crystal	space group	functional	average electron effective mass [m0]
Rb<sub>3</sub>S<sub>6</sub>Sn<sub>2</sub>U	C2/m	r²SCAN+rVV10	12.00